* Cu(C2H5) adsorbed on Al-terminated theta-CuAl2(001): r²SCAN+rVV10//rev-vdW-DF2 (remark: the same calculation in rev-vdW-DF2 missed its lab check) formation energy E_f with respect to solid copper and gaseous CH4 and H2 1.63 eV
* wurtzite GaN with Mg on 4.17% of the cation sites and Nb on 2.08% of the cation sites, stress-free, one quasi-random Ga45Mg2NbN48 cell, lowest unconstrained path found for polarization reversal in 48 formula units: PBEsol (remark: not checked against measurements) ΔEsw (switching barrier) 107.7 meV per formula unit
* 4H-silicon carbide (No. 186), nearest-neighbor N_C–V_Si pair, 4H polytype, charge -1, spin 1, on the hexagonal site of C and the quasi-cubic site of Si, about Cs symmetry, nucleus: Si with 4 C at 1.82 to 1.90 Å, 1.82 Å from the atom with the most spin, mean of 2 alike, the lower in isotropic coupling's size of 2 such: HSE06 (remark: the isotropic part lacks core polarization) ²⁹Si principal hyperfine coupling constant (smallest in magnitude) 13.6 MHz, intermediate-magnitude principal value of the ²⁹Si hyperfine tensor 13.8 MHz, silicon-29 hyperfine interaction along the principal axis of strongest coupling 14.1 MHz
* N on O's site in amorphous InGaZnO4, at an O site originally bonded to Ga at 1.89 Å, Zn at 2.07 Å, In at 2.13 Å, Zn at 2.15 Å: r2SCAN (remark: a learned potential made the glass; not checked against measurements, and a related check on crystals missed; a single hole may be bound too weakly; one site in one model) correlation energy U including structural relaxation 0.35 eV
* SiOCH, modeled as methylated amorphous SiO2 with 2.8 Si-CH3 and 1.4 OH per nm², (ethylcyclopentadienyl)(pyrrolyl)ruthenium adsorbed on a full inhibitor layer of bis(dimethylamino)dimethylsilane (bound by SiMe2(NMe2)2 + H* → SiC4H12N* + C2H7N; 0.7 per nm²), 1.45 nm² cell, gas at 10 Pa: transition-state theory on optB88-vdW//r²SCAN+rVV10 (remark: not checked against measurements; one patch of a glass that a learned potential made; the slab may have a lower form; with estimated vibrations) log10 θ_mol,eq (fractional, non-reactive) at 250 °C -6.0
* monoclinic HfO2 (P21/c), interstitial Ni, charge +2: r2SCAN nearest-neighbor Ni–O distance (4 O atoms) 1.85 Å, Ni–O stretching force constant for the 4 nearest O neighbors 12.0 eV/Å², nearest-neighbor Ni–Hf distance (2 Hf atoms) 2.51 Å, Ni–Hf stretching force constant for the 2 nearest Hf neighbors 6.7 eV/Å²
* ZnO:Si (P6_3mc, N_Si = 8.8×10²⁰ cm⁻³, substitutional on 2.08% of the Zn sublattice), periodic array of neutral dopants, at the undoped r2SCAN lattice, no spin-orbit coupling: TASK on r²SCAN geometries (remark: not checked against measurements) doping-induced valence band edge shift (aligned at the host cores) -0.017 eV, remaining spectral weight at the top of the valence band 85 %, projection of the VBM state onto Si 0.0 %, shift of the conduction band minimum on doping, referenced to the host atomic cores -0.140 eV, spectral weight PKm(k) of the conduction band edge state 98 %, Si character at the bottom of the conduction band 0.7 %
* anatase TiO2 with 1 Ga for Ti and 1 Ta for Ti in 16 formula units, lowest arrangement found, stress-free: r²SCAN+rVV10 (remark: this method missed its lab check; these methods wrongly put other TiO2 phases below rutile) relative phase energy E − E(rutile) 14.9 meV per formula unit